{"compound": "IrRhB", "space_group": "Fdd2", "method": "r²SCAN", "site moments (Rh) [μB]": 0.19, "site moments (Ir) [μB]": 0.05}
{"compound": "RbNiScCl6", "space_group": "P312", "method": "r²SCAN+U+rVV10", "site moments (Ni) [μB]": 1.69, "site moments (Cl) [μB]": 0.04}